formula; symmetry; method; remark; average DOS within approximately ±0.4 eV of the Fermi level [states/eV per atom]
HgNa6Sb; #187; DFT (PBE); -; 0.368
WNbSe3Te; #156; RPBE; doubtful; 0.467
Pt; #225; rev-vdW-DF2; doubtful; 1.542
Mo3ReS8; Pmm2; TPSS; -; 0.238